DFT results

According to PBEsol, Si: the Si(001) surface with 3 Ge and 2 H added, and 1 Si removed, structure c7f725 has a ΔE vs. initial structure of 0.68 eV.